Computed values

Task: estimate the PET-MAD-S 1.6 (machine-learned potential) result for Fr2RbBiH2F4 (I4/mmm) (remark: doubtful: the cell and its end members may not have kept one structure).
Answer: enthalpy of mixing ΔH_mix from the Fm-3m end members Fr2RbBiF6 and Fr2RbBiH6 31.91 meV/atom